DFT results

[r²SCAN] NaLiCeS3 in P21/m: mean Bader charge (Na) = 0.86 e, mean Bader charge (Li) = 0.91 e, mean Bader charge (Ce) = 1.95 e, mean Bader charge (S) = -1.24 e
[r²SCAN] Ni4GeP in Pnma: mean Bader charge (Ni) = 0.10 e, mean Bader charge (Ge) = 0.05 e, mean Bader charge (P) = -0.44 e
[r²SCAN] Ba4In2N in I4_1/amd, No. 141: mean Bader charge (Ba) = 1.13 e, mean Bader charge (In) = -1.33 e, mean Bader charge (N) = -1.85 e
[r2SCAN+U] NaBa4Pu3O12 in C2/m, No. 12: mean Bader charge (Na) = 0.88 e, mean Bader charge (Ba) = 1.60 e, mean Bader charge (Pu) = 2.52 e, mean Bader charge (O) = -1.24 e
[r2SCAN+rVV10] NaBaYBr6 in P-31c, No. 163: mean Bader charge (Na) = 0.87 e, mean Bader charge (Ba) = 1.60 e, mean Bader charge (Y) = 2.11 e, mean Bader charge (Br) = -0.76 e
[r²SCAN] Nb6BiSb in Pm-3, No. 200: mean Bader charge (Nb) = 0.35 e, mean Bader charge (Bi) = -0.99 e, mean Bader charge (Sb) = -1.11 e
[r²SCAN] ScIrGe in P4/nmm: mean Bader charge (Sc) = 1.58 e, mean Bader charge (Ir) = -1.07 e, mean Bader charge (Ge) = -0.51 e
[r2SCAN+rVV10] ZnGa2Te4 in P-42m, No. 111: mean Bader charge (Zn) = 0.55 e, mean Bader charge (Ga) = 0.69 e, mean Bader charge (Te) = -0.48 e
[r2SCAN+U] BiMoO4 in Pnc2, No. 30: mean Bader charge (Bi) = 2.07 e, mean Bader charge (Mo) = 2.60 e, mean Bader charge (O) = -1.17 e
[r2SCAN+rVV10] CrGeTe6 in C2/m, No. 12: mean Bader charge (Cr) = 0.96 e, mean Bader charge (Ge) = 0.24 e, mean Bader charge (Te) = -0.20 e
[r²SCAN] Zr4NbN4 in I4/m, No. 87: mean Bader charge (Zr) = 1.78 e, mean Bader charge (Nb) = 0.62 e, mean Bader charge (N) = -1.94 e
[r²SCAN] Hf3Ag4 in I4/mmm, No. 139: mean Bader charge (Hf) = 1.07 e, mean Bader charge (Ag) = -0.77 e
[r²SCAN] Y3Ir2PtSn3 in P-62m, No. 189: mean Bader charge (Y) = 1.72 e, mean Bader charge (Ir) = -1.88 e, mean Bader charge (Pt) = -1.58 e, mean Bader charge (Sn) = 0.06 e
[r2SCAN+rVV10] NiVTe in P-3m1, No. 164: mean Bader charge (Ni) = -0.41 e, mean Bader charge (V) = 0.84 e, mean Bader charge (Te) = -0.43 e
[r²SCAN] LaMg2Zn in F-43m: mean Bader charge (La) = 0.86 e, mean Bader charge (Mg) = 0.41 e, mean Bader charge (Zn) = -1.68 e
[r2SCAN+rVV10] C3H5N5 in P21/c: mean Bader charge (C) = 0.76 e, mean Bader charge (H) = 0.17 e, mean Bader charge (N) = -0.62 e
[r²SCAN] Ti2CO in I41/amd: mean Bader charge (Ti) = 1.74 e, mean Bader charge (C) = -2.03 e, mean Bader charge (O) = -1.45 e
[r²SCAN] La2CuGa3 in P-6m2: mean Bader charge (La) = 1.46 e, mean Bader charge (Cu) = -0.69 e, mean Bader charge (Ga) = -0.74 e
[r²SCAN] TiAgZn2 in Fm-3m: mean Bader charge (Ti) = 1.23 e, mean Bader charge (Ag) = -0.63 e, mean Bader charge (Zn) = -0.30 e
[r²SCAN] LuAuGe in P6_3mc, No. 186: mean Bader charge (Lu) = 1.73 e, mean Bader charge (Au) = -1.24 e, mean Bader charge (Ge) = -0.49 e
[r²SCAN] Ba2Ni5Zn12 in R-3m, No. 166: mean Bader charge (Ba) = 1.09 e, mean Bader charge (Ni) = -0.31 e, mean Bader charge (Zn) = -0.05 e
[r2SCAN+rVV10] Cs2KI3 in P-3m1: mean Bader charge (Cs) = 0.81 e, mean Bader charge (K) = 0.84 e, mean Bader charge (I) = -0.82 e
[r²SCAN] SrNi5Zn7 in Imm2: mean Bader charge (Sr) = 1.30 e, mean Bader charge (Ni) = -0.36 e, mean Bader charge (Zn) = 0.07 e
[r²SCAN] TaPt9Cu2 in P4/mmm, No. 123: mean Bader charge (Ta) = 1.89 e, mean Bader charge (Pt) = -0.32 e, mean Bader charge (Cu) = 0.47 e